{"compound": "CoNbSe4", "space_group": "P-6m2", "method": "rev-vdW-DF2", "density [g/cm³]": 6.408, "mean distance to the nearest neighbour [Å]": 2.495, "lattice constant a [Å]": 3.415, "lattice constant c [Å]": 12.00, "mean distance from the Co site to its 6 nearest neighbours [Å]": 2.390}
{"compound": "Ba2ScNbO6", "space_group": "P4/mmm", "system": "lattice fixed to that of Sr2ScNbO6", "method": "rSCAN", "theoretical smallest direct gap [eV]": 0.900}
{"compound": "TaCr5N6", "space_group": "P-6m2", "system": "under 12 GPa pressure", "method": "SCAN", "theoretical band gap [eV]": 0.00}
{"compound": "MnFe2Co2Ni7", "space_group": "Pmmm", "system": "(001)-plane biaxial strain: -3%", "method": "PBE", "magnetic moment [μB/atom]": 1.33}